Simulation summary

formula	space group	system	theory	remark	result
Y3C	Immm, no. 71	-	DFT-r2SCAN	-	DOS within ~0.4 eV of EF 1.027 states/eV per atom; G_Hill 36.69 GPa; Hill-averaged Young's modulus 90.89 GPa; νH 0.239; polycrystalline longitudinal sound velocity 4.889 km/s; isotropic aggregate VS 2.864 km/s
Nb4AlSiC2	P-6m2	(11-20) surface, 6.3 Å film	HISS	doubtful: it includes the strain energy of another functional's geometry	surface energy γ 2.74 J/m2
Ta2CuS4	P3m1, no. 156	-	r2SCAN+D3(BJ)	-	DOS within ~0.4 eV of EF 0.378 states/eV per atom
α-NaVO3 (110)	-	13.8 Å film	HISS	-	valence band maximum below the vacuum level 8.78 eV
ordered Mg0.5Zn0.5O	P63mc, no. 186	neutral magnesium vacancy defect (v_{Mg}), 32-atom cell, from the pure elements	DFT-PBEsol	-	defect formation enthalpy ΔHf 8.25 eV
Ta2WMo5N8	P3m1	Bi substituting for Mo (site 2 of 5), 20% Bi	DFT-r2SCAN	-	DOS within ~0.4 eV of EF 0.403 states/eV per atom
In2Se (001)	Cmcm, no. 63	12.0 Å film	DFT-r2SCAN	-	calculated bandgap 0.00 eV
TaMoCo4Pt2	Amm2, no. 38	-	PBEsol+DMFT	-	largest lasting magnetic moment of any d shell in the paramagnetic regime 0.347 Bohr magnetons; maximum short-time (τ = 0) d-shell moment 1.790 Bohr magnetons
ZrGa2 (010)	Cmmm, no. 65	19.2 Å film	DFT-r2SCAN	-	surface energy γ 1.26 J/m2
ordered In0.2Al0.8P0.4As0.6	Imm2, no. 44	-	optB86b-vdW	doubtful: it includes the strain energy of another functional's geometry	heat of formation -0.47 eV/atom
LaFeIrSi2 (100)	I-4m2, no. 119	12.2 Å film	DFT-r2SCAN	doubtful	surface energy γ 1.60 J/m2
ordered Ba2PdTe0.25S0.75	C2/m, no. 12	-	DFT-HSE06	-	average distance between S and its 6 nearest neighbours 3.267 Å; average distance between Te and its 6 nearest neighbours 3.360 Å